Computed values

Q: What does SG4 give for Nb3B4 in C2/m?
A: The electronic density of states near the Fermi level (within about 0.4 eV) is 0.302 states/eV per atom.